- RuTi intermetallic (space group Pm-3m), Os substitutional on Ru: PBEsol on r2SCAN geometries (remark: not checked against measurements) solution energy (against bulk Os and bulk Ru) 0.10 eV
- IrAl intermetallic (space group Pm-3m), bound Ar–vacancy pair, with the vacancy on the Al site,, Ar coordinated by 8 Ir and 6 Al, vacancy formation energy included, Ar referenced to Ar gas and removed Al to elemental Al: r2SCAN+rVV10 on rescaled r2SCAN geometries (remark: not checked against measurements; the real crystal is probably full of vacancies, unlike this ideal one) solution energy (without zero-point energy) 8.83 eV, solution energy (with zero-point energy from r2SCAN) 8.89 eV
- cobalt disilicide (CoSi2) (space group Fm-3m), interstitial O, most stable site, O next to 2 Si, host Co displaced off the lattice sites, O taken from H2O with release of H2: r2SCAN (remark: not checked against measurements) solution energy (without zero-point energy) 1.46 eV, solution energy (with zero-point energy) 1.23 eV
- titanium disilicide (TiSi2) (space group Cmcm), Fe substitutional on Ti: PBEsol on r2SCAN geometries (remark: not checked against measurements) solution energy (against bulk Fe and bulk Ti) 2.45 eV
- amorphous phase of SnO2, one He atom, most stable site in a single supercell, center 2.34 Å from the nearest unperturbed host atom, shortest guest–host distance d(He–O) = 2.39 Å: r2SCAN+rVV10 (remark: not checked against measurements; a learned potential made the glass) solution energy (from the free gas, negative if bound) 0.27 eV, zero-point correction to the solution energy 0.06 eV
- dinickel silicide (Ni2Si) (space group Pnma), Zr substitutional on Si, element-rich limits at μi = μi(pure element) or where a vacancy formation energy reaches zero, other compounds neglected: optB86b-vdW on r2SCAN geometries (remark: not checked against measurements) solution energy (Ni-rich, Zr from bulk Zr) -0.55 eV, solution energy (Si-rich, Zr from bulk Zr) 1.06 eV
- Ni2Al3 intermetallic (space group P-3m1), Mg substitutional on Ni: r2SCAN (remark: not checked against measurements) solution energy (against bulk Mg and bulk Ni) 2.71 eV
- molybdenum monophosphide (MoP) (space group P-6m2), interstitial Ag: PBEsol on r2SCAN geometries (remark: not checked against measurements) solution energy (against bulk Ag) 7.31 eV
- niobium nitride Nb4N3 (space group I4/mmm), interstitial vanadium: PBEsol on r2SCAN geometries (remark: not checked against measurements) solution energy (against bulk V) 5.01 eV
- interstitial Ag in amorphous SiBCN containing 8% H, q = -1 e, Fermi level in mid-gap, arithmetic mean over the global-minimum sites of the cells: DD-PBE0 on r2SCAN geometries (remark: not checked against measurements; the glass is a bond-switching model; the guest binds to a flaw of the glass in some cells) solution energy (against a free Ag atom) -1.40 eV
- copper dialuminide (CuAl2) (space group I4/mcm), Bi substitutional on Cu: PBEsol on r2SCAN geometries (remark: not checked against measurements) solution energy (against bulk Bi and bulk Cu) 3.24 eV
- hafnium diboride (HfB2) (space group P6/mmm), bound C–vacancy pair, with the vacancy on the Hf site,, C in 3-fold B coordination, displaced host B, vacancy-formation cost included, C sourced from CH4 → H2 release, removed Hf to elemental Hf: r2SCAN+rVV10 on rescaled r2SCAN geometries (remark: not checked against measurements) solution energy (without zero-point energy) 10.13 eV, solution energy (with zero-point energy from r2SCAN) 9.57 eV